Computed values

Calculations on substitutional C on the N site (C<sub>N</sub>) in wurtzite aluminum nitride (charge +1, spin 1, about C1 symmetry, nucleus: Al with 3 N at 1.84 to 1.87 Å and 1 C at 2.06 Å, 2.06 Å from the atom with the most spin) with HSE06 (remark: the isotropic part lacks core polarization) yield a principal ²⁷Al hyperfine value (smallest in size) of 7.08 MHz, a principal ²⁷Al hyperfine value (middle in size) of -14.6 MHz and a principal ²⁷Al hyperfine value (largest in size) of -15.0 MHz.
Calculations on substitutional Hf on the Al site (Hf<sub>Al</sub>) in sapphire (aluminum oxide) (charge 0, spin 1/2, about C3 symmetry, nucleus: Al with 6 O at 1.86 to 2.00 Å, 2.78 Å from the atom with the most spin) with HSE06 (remark: the isotropic part lacks core polarization) yield a principal ²⁷Al hyperfine value (smallest in size) of -3.34 MHz, a principal ²⁷Al hyperfine value (middle in size) of -6.76 MHz and a principal ²⁷Al hyperfine value (largest in size) of -6.76 MHz.